BeHgTe3Zn in Imm2 was studied in TPSS (remark: doubtful: it includes the strain energy of another functional's geometry), where its E_f equals -0.25 eV atom⁻¹. CaSn2S4 in Ama2 was studied in rSCAN, where its E_f equals -0.99 eV atom⁻¹. Rh5Cu in P4/mmm was studied in rev-vdW-DF2 (remark: doubtful: it includes the strain energy of another functional's geometry), where its E_f equals 0.04 eV atom⁻¹. Within HSE06+D3(BJ), a nanosheet of Pt3Se10Ti2 in C2/m (1L) (remark: doubtful: it includes the strain energy of another functional's geometry) is found to have an E_f of -0.58 eV atom⁻¹. Within r2SCAN meta-GGA, AgAuCu2Sn2 in Cmcm is found to have an E_f of 0.02 eV atom⁻¹. Hf2NbO8Ti in Cmmm was studied in r2SCAN meta-GGA, where its E_f equals -3.38 eV atom⁻¹. Within DFT-LDA, C2HfSi in P63mc (remark: doubtful: it includes the strain energy of another functional's geometry) is found to have an E_f of -0.10 eV atom⁻¹. Al6Rh5Ru in Immm was studied in HSE06 hybrid DFT (remark: doubtful: it includes the strain energy of another functional's geometry), where its E_f equals -1.33 eV atom⁻¹.